- the reaction Ru(cyclo[C(CH(CH3)2)CHCHC(CH2)CHCH])(chd)* → Ru(chd)* + cyclo[C(CH(CH3)2)CHCHC(CH2)CHCH]* on Ru(0001), chd: 1,3-cyclohexadiene: harmonic transition-state theory on RPBE//rev-vdW-DF2 log10 of the forward rate constant in s⁻¹ at 200 °C 8.2, log10 of the forward rate constant in s⁻¹ at 300 °C 9.0, log10 of the forward rate constant in s⁻¹ at 400 °C 9.6, log10 k_b (s⁻¹ per site, unit coverages) at 300 °C -0.2
- reaction Mo(N(CH3)2)3* → Mo(N(CH3)2)2* + N(CH3)2* on Mo(110): harmonic transition-state theory on optB88-vdW//rev-vdW-DF2 (remark: the same calculation in rev-vdW-DF2 missed its lab check on barriers) log10 of the forward rate constant in s⁻¹ at 200 °C 7.3, log10 of the forward rate constant in s⁻¹ at 300 °C 8.3, log10 of the forward rate constant in s⁻¹ at 400 °C 9.0, log10 k_b (s⁻¹ per site, unit coverages) at 300 °C 1.4